First-principles data

When Mg2Zn5O7 [Imm2, #44] (Imm2 ordering, 48% unlike pairs) is calculated with SOGGA (remark: doubtful: it includes the strain energy of another functional's geometry), the energy relative to the Imm2 order with 29% unlike pairs is -3.684 meV/atom. When Ga5Al2N7 [Imm2, #44] (Imm2 ordering, 48% unlike pairs) is calculated with DFT (r2SCAN), the energy relative to the Imm2 order with 29% unlike pairs is -2.333 meV/atom.